First-principles data

a-In-Ga-O (cation ratio In:Ga = 1:1), H atom (neighbours Ga at 1.60 Å (which has 3 O); nearest O at 2.67 and 2.68 Å) at an O vacancy holding one H (charge 0; as H on metal; the missing O was bonded to 1 In and 2 Ga; nearest metals Ga at 2.0 Å, Ga at 2.3 Å, In at 2.4 Å, In at 2.7 Å and In at 3.5 Å) | r2SCAN (remark: a learned potential made the glass; this form is never the stable one in HSE06) | net s spin on the atom (in its PAW sphere) 0.014 electrons
amorphous In-Ga-Zn oxide (In:Ga:Zn = 2:1:1), O atom (neighbours Zn at 1.98 Å (which has 5 O), In at 2.07 Å (6 O), In at 2.08 Å (4 O); 2.6 Å from the defect) at an O vacancy with one H 3.4 Å away (charge 0; as H on metal; the missing O was bonded to 3 In and 1 Zn; the metals nearest to the vacant site are Ga at 1.7 Å, In at 1.8 Å, In at 2.3 Å, Zn at 2.9 Å and In at 3.6 Å) | r2SCAN (remark: a learned potential made the glass; this form is never the stable one in HSE06) | net s spin on the atom (in its PAW sphere) 0.006 electrons | net p spin on the atom (in its PAW sphere) 0.061 electrons
low-density amorphous InGaZnO₄ (4.75 g/cm³), In atom (neighbours O at 2.10, 2.12, 2.13, 2.16 and 2.18 Å; nearest metal In at 2.91 Å; 6.88 Å from the defect) at interstitial H (charge 0; as a hydroxyl; nearest metals Ga at 2.4 Å, Zn at 2.6 Å, In at 2.7 Å, Ga at 3.2 Å and Zn at 3.2 Å) | r2SCAN (remark: a learned potential made the glass; it may ionize in a larger cell) | net s spin on the atom (in its PAW sphere) 0.003 electrons | net p spin on the atom (in its PAW sphere) 0.001 electrons | net d spin on the atom (in its PAW sphere) 0.000 electrons
amorphous In-Zn oxide (In:Zn = 1:1), H atom (neighbours Zn at 1.64 Å (which has 3 O), In at 1.91 Å (4 O); nearest O at 2.90 and 2.96 Å) at an O vacancy holding one H (charge 0; as H on metal; the missing O was bonded to 1 In and 2 Zn; nearest metals Zn at 1.6 Å, In at 2.1 Å, Zn at 2.3 Å, In at 2.9 Å and Zn at 3.4 Å) | LAK on r²SCAN geometries (remark: a learned potential made the glass; this form is never the stable one in HSE06) | net s spin on the atom (in its PAW sphere) 0.011 electrons
a-In-Ga-O (cation ratio In:Ga = 1:2), H atom (neighbours Ga at 1.62 Å (which has 4 O), Ga at 1.93 Å (5 O); nearest O at 2.44 and 2.59 Å) at an O vacancy holding one H (charge 0; as H on metal; the missing O was bonded to 3 Ga; nearest metals Ga at 1.6 Å, Ga at 2.2 Å, Ga at 2.6 Å, Ga at 2.8 Å and Ga at 3.1 Å) | LAK on r²SCAN geometries (remark: a learned potential made the glass; this form is never the stable one in HSE06) | net s spin on the atom (in its PAW sphere) 0.006 electrons
a-Ga-Zn-O (cation ratio Ga:Zn = 1:2), Ga atom (neighbours O at 1.83, 1.84, 1.89 and 1.91 Å; nearest metal Zn at 3.09 Å; 4.34 Å from the defect) at an O vacancy with one H 2.1 Å away (charge 0; as H on metal; the missing O was bonded to 1 Ga and 3 Zn; the metals nearest to the vacant site are Ga at 1.7 Å, Zn at 2.1 Å, Zn at 2.4 Å, Zn at 2.4 Å and Zn at 3.3 Å) | HSE06 on r²SCAN geometries (remark: a learned potential made the glass; it may ionize in a larger cell; this form is never the stable one in HSE06) | net s spin on the atom (in its PAW sphere) 0.006 electrons | net p spin on the atom (in its PAW sphere) 0.004 electrons | net d spin on the atom (in its PAW sphere) 0.001 electrons
a-Ga-Zn-O (cation ratio Ga:Zn = 2:1), H atom (neighbours Ga at 1.86 Å (which has 4 O); nearest O at 2.43 and 2.44 Å; H at 0.922 Å) at an O vacancy holding two H (charge +1; as H2; the missing O was bonded to 2 Ga and 2 Zn; nearest metals Ga at 2.2 Å, Ga at 2.3 Å, Zn at 2.3 Å, Zn at 2.4 Å and Zn at 3.4 Å) | HSE06 on r²SCAN geometries (remark: a learned potential made the glass; this form is never the stable one in HSE06) | net s spin on the atom (in its PAW sphere) 0.063 electrons
amorphous Ga-Zn oxide (Ga:Zn = 1:5), O atom (neighbours Zn at 1.89 Å (which has 2 O), Zn at 2.00 Å (4 O), Zn at 2.02 Å (4 O), Zn at 2.04 Å (4 O); 3.28 Å from the defect) at an O vacancy holding one H (charge 0; as H on metal; the missing O was bonded to 4 Zn; nearest metals Zn at 1.9 Å, Zn at 2.0 Å, Zn at 2.1 Å, Zn at 2.4 Å and Zn at 3.6 Å) | r2SCAN (remark: a learned potential made the glass; this form is never the stable one in HSE06) | net s spin on the atom (in its PAW sphere) 0.004 electrons | net p spin on the atom (in its PAW sphere) 0.045 electrons
a-Ga-Zn-O (cation ratio Ga:Zn = 5:1), H atom (no metal; nearest O at 2.62 and 2.70 Å; H at 0.746 Å) at an O vacancy with two H 2.3 and 2.4 Å away (charge +1; as H2; the missing O was bonded to 3 Ga; the metals nearest to the vacant site are Ga at 1.7 Å, Ga at 2.6 Å, Ga at 2.8 Å, Ga at 2.9 Å and Ga at 3.4 Å) | r2SCAN (remark: a learned potential made the glass; this form is never the stable one in HSE06) | net s spin on the atom (in its PAW sphere) 0.003 electrons
a-In-Ga-O (cation ratio In:Ga = 3:1), In atom (neighbours O at 2.09, 2.11, 2.17 and 2.21 Å; H at 1.86 Å; nearest metal Ga at 3.40 Å; 1.86 Å from the defect) at an O vacancy with one H 2.6 Å away (charge 0; as H on metal; the missing O was bonded to 2 In and 1 Ga; the metals nearest to the vacant site are Ga at 1.9 Å, In at 2.3 Å, In at 2.3 Å, Ga at 3.0 Å and In at 3.4 Å) | r2SCAN (remark: a learned potential made the glass; this form is never the stable one in HSE06) | net s spin on the atom (in its PAW sphere) -0.004 electrons | net p spin on the atom (in its PAW sphere) 0.001 electrons | net d spin on the atom (in its PAW sphere) 0.005 electrons
a-In-Ga-O (cation ratio In:Ga = 2:1), In atom (neighbours O at 2.07, 2.11 and 2.14 Å; nearest metal Ga at 3.01 Å; 2.21 Å from the defect) with the most spin in its sphere at an O vacancy holding one H (charge 0; as H on metal; the missing O was bonded to 2 In and 2 Ga; nearest metals Ga at 1.9 Å, Ga at 2.1 Å, In at 2.2 Å, In at 2.6 Å and Ga at 3.4 Å) | r2SCAN (remark: a learned potential made the glass; the structure isn't a minimum in HSE06; it may ionize in a larger cell; this form is never the stable one in HSE06) | net s spin on the atom (in its PAW sphere) 0.143 electrons | net p spin on the atom (in its PAW sphere) 0.070 electrons | net d spin on the atom (in its PAW sphere) 0.008 electrons
amorphous oxide with a metal composition of In:Ga:Zn = 2:3:1, In atom (neighbours O at 2.09, 2.14, 2.15, 2.18, 2.41 and 2.48 Å; nearest metal Ga at 3.06 Å; 5.03 Å from the defect) at an O vacancy holding one H (charge 0; as H on metal; the missing O was bonded to 1 In, 1 Ga and 1 Zn; nearest metals Ga at 1.9 Å, Zn at 2.0 Å, In at 2.1 Å, In at 3.2 Å and In at 3.2 Å) | HSE06 on r²SCAN geometries (remark: a learned potential made the glass; it may ionize in a larger cell; this form is never the stable one in HSE06) | net s spin on the atom (in its PAW sphere) 0.002 electrons | net p spin on the atom (in its PAW sphere) 0.000 electrons | net d spin on the atom (in its PAW sphere) 0.000 electrons
amorphous oxide with a metal composition of In:Ga:Zn = 5:1:3, In atom (neighbours O at 2.12, 2.18, 2.19, 2.22, 2.29 and 2.54 Å; nearest metal Zn at 3.01 Å; 6.35 Å from the defect) at an O vacancy holding one H (charge 0; as H on metal; the missing O was bonded to 1 Ga and 2 Zn; nearest metals Zn at 1.6 Å, Zn at 2.0 Å, Ga at 2.3 Å, In at 3.1 Å and Ga at 3.4 Å) | LAK on r²SCAN geometries (remark: a learned potential made the glass; it may ionize in a larger cell; this form is never the stable one in HSE06) | net s spin on the atom (in its PAW sphere) 0.003 electrons | net p spin on the atom (in its PAW sphere) 0.002 electrons | net d spin on the atom (in its PAW sphere) 0.000 electrons
amorphous In-Ga-Zn oxide (In:Ga:Zn = 1:1:2), In atom (neighbours O at 2.07, 2.12, 2.12, 2.18 and 2.18 Å; nearest metal Zn at 2.91 Å; 4.66 Å from the defect) at an O vacancy with one H 3.4 Å away (charge 0; as H on metal; the missing O was bonded to 1 Ga and 3 Zn; the metals nearest to the vacant site are Zn at 1.8 Å, Ga at 1.8 Å, Zn at 2.9 Å, Zn at 3.4 Å and Zn at 3.4 Å) | LAK on r²SCAN geometries (remark: a learned potential made the glass; this form is never the stable one in HSE06) | net s spin on the atom (in its PAW sphere) 0.001 electrons | net p spin on the atom (in its PAW sphere) 0.002 electrons | net d spin on the atom (in its PAW sphere) 0.001 electrons
a-Ga-Zn-O (cation ratio Ga:Zn = 1:1), O atom (neighbours Ga at 1.85 Å (which has 4 O), Ga at 1.86 Å (3 O), Zn at 1.91 Å (4 O); 2.82 Å from the defect) at an O vacancy holding one H (charge 0; as H on metal; the missing O was bonded to 1 Ga and 2 Zn; nearest metals Ga at 1.7 Å, Zn at 2.0 Å, Zn at 2.1 Å, Ga at 2.9 Å and Zn at 3.3 Å) | HSE06 on r²SCAN geometries (remark: a learned potential made the glass; it may ionize in a larger cell; this form is never the stable one in HSE06) | net s spin on the atom (in its PAW sphere) 0.010 electrons | net p spin on the atom (in its PAW sphere) 0.025 electrons
amorphous oxide with a metal composition of In:Ga:Zn = 4:1:1, In atom (neighbours O at 2.10, 2.11, 2.15 and 2.19 Å; nearest metal In at 3.26 Å; 2.07 Å from the defect) with the most spin in its sphere at an O vacancy with one H 2.9 Å away (charge 0; as H on metal; the missing O was bonded to 3 In and 1 Zn; the metals nearest to the vacant site are In at 2.1 Å, In at 2.2 Å, Zn at 2.3 Å, In at 2.3 Å and In at 3.6 Å) | HSE06 on r²SCAN geometries (remark: a learned potential made the glass; it may ionize in a larger cell; this form is never the stable one in HSE06) | net s spin on the atom (in its PAW sphere) 0.107 electrons | net p spin on the atom (in its PAW sphere) 0.045 electrons | net d spin on the atom (in its PAW sphere) 0.008 electrons